DFT results

At the LDA level, a V_Co^0 center (site 2 of 2) in Co3NiSi8 [I4/mmm, #139] (24-atom host supercell, chemical potentials taken from the elemental phases) shows a defect formation enthalpy ΔH_f of 2.95 eV.

At the PBEsol level, the (11-20) face of ZnHgSSe [R3m, #160] (film 4.1 angstroms in thickness) shows an E_vac − E_VBM of 5.72 eV.

At the PBE level, the (110) face of zinc-blende Si0.5Ge0.5 [F-43m, #216] (film thickness: 4.0 Å, termination: H) shows an electron affinity of 2.88 eV.

At the r2SCAN level, a V_O^0 center (site 3 of 6) in monoclinic tungsten(VI) oxide [P21/c, #14] (32 atoms/cell) (remark: doubtful) shows a total spin magnetic moment of the cell of 0.222 μ_B and a highest spin moment of any atom of 0.063 μ_B.

According to PBEsol, the (110) face of inverse Heusler Mn2RuSi (film 8.1 angstroms in thickness) (remark: doubtful) has a magnetization M of 0.89 μB/atom.

According to MS2, a Ga_Si center in Ti2Pt2GeSi [Pmn21, #31] (on 1 of 4 sublattice sites) has a density of states within about 0.4 eV of the Fermi energy of 0.492 states/eV per atom.

At the MACE-MPA-0 (machine-learned potential) level, the (0001) face of D019 WIr3 (film 6.6 angstroms in thickness) shows a γ_surf of 2.59 J/m^2.

At the LDA level, the (100) surface of WMoN2 [Imm2] (8.6 Å film) shows a vacuum work function of 4.48 eV.

At the LDA level, a (111) film of Al3Co (about 11 Å thick) shows a vacuum work function of 4.44 eV.

According to PBEsol, the (010) surface of Zr2PtNi [Amm2] (10.1 Å film) has a calculated band-gap energy of 0.00 eV.

According to r2SCAN, MgCdZn2O4 [Amm2] has a lattice parameter a of 3.321 Å, a b of 7.856 Å and a lattice parameter c of 8.274 Å.

At the MACE-MPA-0 (machine-learned potential) level, Br substituting for S in Mg3S2Se [C2/m] (under +2% of biaxial strain in the (11-20) plane ({110} on the underlying cubic axes), 1 in 8) shows a substitution energy of 1.02 eV.